[PBEsol on HSE06 geometries] GaAs(110)–HfO2 interface structure, model's only As atom bonded to three Ga and two Hf in the GaAs in a stack (remark: atoms' shifts narrowly missed their lab check; one small model of the interface): initial-state As 3d binding-energy shift (relative to the mean line inside the GaAs) = -0.27 eV